Calculated properties

Formula  Space group  Theory  Remark  Energy of mixing from Bi2Sb2S3Te3 and Bi2Sb2S3Se3 in the R3m structure [meV/atom]
monoclinic ordered BiSbS₁.₅Te₁.₂₅Se₀.₂₅  Pm, monoclinic  rev-vdW-DF2  -  -3.534
monoclinic ordered BiSbS₁.₅Te₀.₂₅Se₁.₂₅  Pm, monoclinic  LDA  doubtful: it includes the strain energy of another functional's geometry  5.663